ωB97M-V/SMD//B3LYP-D4 gives the second intermediate in the aqueous cleavage of the Hf-O bond of Hf(OH)3-OY(OH)2(H2O) (a cluster model of doped or mixed HfO2) by H2O2 (keeping its O-O bond) (3 further explicit waters, etchant at 1 mol/L, a path on which the metal first binds the new group; at this point: with the bond whole and a new group other than water on the metal) a WBI(Hf–O_leaving) of 0.48, an IAO-derived charge of the hafnium center of 1.71 e and an IAO charge on the leaving O of -0.82 e.